DFT results

Formula, Space group, Method, Energy of mixing from CaGe4O9 and CaSn4O9 in the C2 structure [meV/atom]
monoclinic CaGe2O9Sn2, C2, HSE06, 51.20